Calculated properties

## stannite Cu₂HgSnTe₄
DFT (r2SCAN) results
lowest optical phonon at the zone centre (negative if imaginary): 36.21 cm⁻¹

## CdTlAsSe (No. 160)
DFT (PBEsol) results
lowest optical phonon at the zone centre (negative if imaginary): 30.22 cm⁻¹